Calculated properties

MgAl2SiO6 (space group C2/m, #12) by r²SCAN → volume 9.3 A^3/atom